crystal	case	method	remark	result
amorphous SiO2 with 4.1 OH per nm²	etch step (*O)2SiF2 + HCl(g) → (*O)SiClF2 + *OH (HCl breaking the Si-O back bond; once the site has reacted with 1 HF), at a site where one Si atom starts bonded to F at 1.57, F at 1.57, O at 1.61, O at 1.61 Å, 1.45 nm² cell	r²SCAN+rVV10	not checked against measurements; one patch of a glass that a learned potential made; one site of one small amorphous model; the surface is metastable, as it has a lower form	E<sub>ads</sub> before reaction (negative = bound) -0.52 eV; energy of the product relative to the separated reactants -0.03 eV; reaction energy from the separated reactants to the product, at the best site found -0.09 eV
Si(111), with one H on each top Si atom	etch step H2O2(g) → OH (on its neighbour Si) + OH (on the site's own Si), with the surface's Si-Si (the named bond) parted, which frees SiF3(OH) (the first reaction of H2O2 near the Si-Si back bond of (*Si)SiF3; once the site has reacted with 2 HF), 1.15 nm² cell	HSE06-D3(BJ)//r²SCAN+rVV10 with a CCSD(T) cluster correction	not checked against measurements	E<sub>ads</sub> before reaction (negative = bound) -0.26 eV; energy of the product relative to the separated reactants -5.79 eV